Computed values

The etch step (*Si)3Si(CH3) + HCl(g) → (*Si)3SiCl + CH4(g) (HCl replacing CH3) on slab of Si(111) in which every first-layer atom is bonded to one CH3 (cell area 1.15 nm²) was studied in RPBE//r²SCAN+rVV10 (remark: r2SCAN+rVV10 missed its lab check on barriers; a lower path may exist), where its forward barrier from the adsorbed state equals 2.77 eV, its saddle-point energy relative to the separated-reactant asymptote equals 2.80 eV, its reverse barrier from the adsorbed products equals 4.06 eV and its max(E_later − E_earlier) over all pairs of states on the reaction pathway, desorption included equals 2.80 eV.
The reaction O-Ta(NMe2)4* + H2 → O-TaH(NMe2)3* + HNMe2 (co-reactant's ligand exchange; following O-H* + Ta(NMe2)5 → O-Ta(NMe2)4* + HNMe2; the grafted Ta is bonded to one O of the surface) on SiO2(101) (α-cristobalite, 4.9 single silanols/nm²) (cell area 1.63 nm²) was studied in HSE06-D3(BJ)//r²SCAN+rVV10 with a ωB97M-V cluster correction (remark: r2SCAN+rVV10 missed its lab check on barriers), where its forward barrier from the adsorbed state equals 1.03 eV, its saddle-point energy relative to the reactant asymptote equals 0.96 eV, its reverse barrier from the adsorbed products equals 1.31 eV and its overall barrier Eb (biggest climb from any state to a downstream state, up to and including desorption) equals 1.03 eV.